At the RPBE level, pseudomorphic Co on Al(110) (remark: the same calculation in r2SCAN+rVV10 missed its lab check on wetting) shows an energy to add 2 monolayers together from the unstrained bulk metal, per cell with one atom in each of 0.73 eV.